Simulation summary

We ran DFT-r2SCAN on Ba₂GaVO₆ (Fm3̄m) (on the lattice of Ba2GaNbO6) and found that its calculated band gap is 1.67 eV.
When CBr₃F (Pnma) is calculated with HSE06+D3(BJ), the calculated band gap is 4.79 eV.
We ran DFT-PBEsol on Sr2InBi5 (Cmmm) (+6.75% shear strain between [100] and [010]) and found that its calculated band gap is 0.00 eV.
We ran PBEsol+SOC on Pd5Cu (P-6m2) and found that its calculated band gap is 0.00 eV.